N8 Si5 Sn1 [R-3m] by r²SCAN -> unit cell dimension a 5.606 angstrom, lattice parameter c 14.00 angstrom